With r²SCAN, we obtain for the hafnium tin vanadium telluride Hf2SnV2Te10 (space group P-3m1, #164) a magnetic moment of 0.19 Bohr magnetons per atom.
With PET-OMat-S (machine-learned potential), we obtain for the manganese iron germanide Mn2FeGe3 (space group Cmmm, #65) a compression modulus of 134 GPa.